First-principles data

With r2SCAN-L, we obtain for AsAu2BBa (space group I4mm, #107) (lattice fixed to that of BaIr2BAs) a computed energy band gap of 0.0 eV.

With DFT-r2SCAN, we obtain for CaGa2N3PSi (space group Cm, #8) a static ε_r of 13.

Calculations on Al2CS (space group I-42d, #122) with DFT-r2SCAN yield a volume of 15 Å^3/atom.

Calculations on L1₂-ordered AgPt3 (+1.6% uniaxial deformation along [001], cell otherwise fixed) with PET-OMat-S (machine-learned potential) yield a lowest zone-center optical phonon frequency (negative if imaginary) of 104.4 cm⁻¹.

Calculations on SrCu2O2 (space group I41/amd) with rigid-ion Morse (force field) (remark: doubtful: it relaxed to a cell whose proportions differ from the given one's by over 8%) yield a volume of 14 Å^3/atom.

Calculations on CdNa2Te2 (space group P3m1, #156) with SOGGA yield a m_e* of 0.08 m₀.

With DFT-PBEsol, we obtain for Al4Bi3Ga2P3 (space group P-4m2, #115) (remark: without LO-TO splitting) a top zone-centre optical mode of 385 cm⁻¹.

Calculations on Hf2OSi (space group P63/mmc, #194) with BEEF-vdW (remark: without LO-TO splitting) yield a top zone-centre optical mode of 435 cm⁻¹.